DFT results

ordered Ge<sub>0.25</sub>Si<sub>0.75</sub>O<sub>2</sub> in P321, no. 150, P321 order with 12% unlike pairs; MACE-MPA-0+D3(BJ) (machine-learned potential); relative energy E<sub>rel</sub> (reference: P3 ordering): -2.665 meV per atom